DFT results

eta-Mn3N2 in I4/mmm; r2SCAN+rVV10; net magnetic moment: 0.00 μB/atom
Ca2YZn3 in P4/mmm, No. 123; r²SCAN; density of states within about 0.2 eV of the Fermi level: 0.618 states/eV per atom; Drude plasma energy (mean over directions): 4.800 eV; Drude plasma energy (in the basal plane): 5.071 eV; resistivity times mean free path, ρλ (mean over directions): 12.93 10⁻¹⁶ Ω m²; resistivity times mean free path, ρλ (in the basal plane): 11.72 10⁻¹⁶ Ω m²; resistivity times mean free path, ρλ (along c): 16.31 10⁻¹⁶ Ω m²
CoNiCu in P4mm, No. 99; HISS; volume: 12.0 Å³/atom
In5N2PSb2 in Cm, No. 8; GGA-PBEsol; volume: 23.5 Å³/atom
YAlWO6 in P312, No. 149; GGA-PBEsol; lowest optical phonon at the zone centre (negative if imaginary): 125.7 cm⁻¹; mean electronic relative permittivity: 4.554; mean lattice thermal conductivity at 300 K: 6.382 W/(m K); lattice thermal conductivity across the c axis at 300 K: 6.807 W/(m K); lattice thermal conductivity along the c axis at 300 K: 5.532 W/(m K); mean lattice thermal conductivity at 300 K with a single isotope of each element: 6.396 W/(m K)
Sc2SiS in R-3m; PET-OMAD-S (machine-learned potential); shear modulus (Hill average): 45.09 GPa; Young's modulus (Hill average): 114.3 GPa; elastic constant C11: 125.4 GPa; elastic constant C12: 43.19 GPa; elastic constant C13: 66.82 GPa; elastic constant C33: 144.8 GPa
ordered CdS0.25Se0.5Te0.25 in P-4m2, No. 115; TASK; hole mass (harmonic mean over directions): 0.371 m_e
BaTi2N3 in Immm, No. 71, in the CaTi2N3 lattice; HSE03; density of states within about 0.2 eV of the Fermi level: 0.235 states/eV per atom